DFT results

Ho-Cd compound HoCd₂ (space group P6/mmm), (11-20) surface, t_film = 9.8 Å by DFT (PBEsol) => net magnetic moment μ 1.2 Bohr magnetons per atom
clinohedrite (CaH₂ZnSiO₅), neutral oxygen self-interstitial, vs. pure elements, 40 atoms/cell by r2SCAN+D3(BJ) (remark: doubtful: it includes the strain energy of another functional's geometry) => formation enthalpy 1.4 eV